DFT results

Calculations on RbLiTeCl6 (11-20) (space group #149) (6.6-Å-thick slab) with r2SCAN meta-GGA yield an E_vac − E_CBM of 4.98 eV. Calculations on La2ZnRhO6 (010) (space group #14) (8.5-Å-thick slab) with HSE06 hybrid DFT (remark: doubtful: this k-mesh is coarse for a metal) yield an E_vac − E_CBM of 4.68 eV. With GAM, we obtain for a sheet of BiSb2GaSe6 (remark: doubtful) an E_vac − E_CBM of 4.54 eV. With optPBE-vdW, we obtain for a neutral Te vacancy (VTe) (next to 3 Pb) in a sheet of PbZnTe2 (36-atom supercell) (remark: doubtful) an E_vac − E_CBM of 4.62 eV. Calculations on BaOsF6 (11-20) (space group #148) (11.2-Å-thick slab) with HISS yield an E_vac − E_CBM of 4.56 eV. With HSE06 hybrid DFT, we obtain for Pb2SnSSe2 (010) (space group #44) (12.0-Å-thick slab) an E_vac − E_CBM of 3.12 eV. With HSE06 hybrid DFT, we obtain for a neutral P vacancy (VP) (site 4 of 5) in a sheet of AsP5 (30-atom supercell) (remark: doubtful) an E_vac − E_CBM of 4.47 eV. Calculations on La2CrO6 (001) (space group #15) (12.0-Å-thick slab) with optB88-vdW yield an E_vac − E_CBM of 3.22 eV. Calculations on K2NaTiOF5 (100) (space group #107) (11.7-Å-thick slab) with AM05 yield an E_vac − E_CBM of 2.54 eV. With MVS, we obtain for Fe2Nb2O7 (010) (space group #12) (8.1-Å-thick slab) an E_vac − E_CBM of 3.91 eV. Calculations on Hg2ZnSeTe2 (010) (space group #8) (4.4-Å-thick slab) with HSE03 yield an E_vac − E_CBM of 3.53 eV. With HSE06 hybrid DFT, we obtain for a (11-20) film of In3Te2 (about 9 Å thick, with Sc for the outermost In) an E_vac − E_CBM of 3.54 eV. With r2SCAN meta-GGA, we obtain for Pb2CdSeTe2 (11-20) (space group #156) (10.9-Å-thick slab) an E_vac − E_CBM of 3.76 eV. Calculations on In4GaPSb4 (010) (space group #8) (8.9-Å-thick slab) with HISS yield an E_vac − E_CBM of 3.65 eV. Calculations on a (311) film of Li2O (about 14 Å thick) with HSE06 hybrid DFT yield an E_vac − E_CBM of 1.18 eV. With HISS, we obtain for a sheet of InGa3Se3S an E_vac − E_CBM of 3.69 eV. With DFT (PBEsol), we obtain for CeBr3 (0001) (space group #176) (12.9-Å-thick slab) an E_vac − E_CBM of 4.46 eV. With r2SCAN meta-GGA, we obtain for Cs2Li3Br5 (010) (space group #12) (4.3-Å-thick slab) an E_vac − E_CBM of 1.42 eV. With r2SCAN meta-GGA, we obtain for Cs2SeF4Cl2 (101) (space group #87) (5.8-Å-thick slab) an E_vac − E_CBM of 2.89 eV. With HISS, we obtain for CdSe (100) (space group #59) (4.3-Å-thick slab) an E_vac − E_CBM of 3.64 eV. In experiments on CdSe (P63mc), the electron affinity is 4.95 eV (approximate value). Calculations on Sc2In2GaN5 (010) (space group #71) (9.1-Å-thick slab) with BEEF-vdW yield an E_vac − E_CBM of 3.64 eV. With DFT (PBEsol), we obtain for VMoF6 (10-10) (space group #148) (4.5-Å-thick slab) an E_vac − E_CBM of 5.37 eV. Calculations on a two-dimensional crystal of LaAt3 (space group #63) (1L nanosheet) with rVV10 yield an E_vac − E_CBM of 3.84 eV. With HSE06 hybrid DFT, we obtain for CsGaCl3 (010) (space group #2) (13.3-Å-thick slab) an E_vac − E_CBM of 1.50 eV.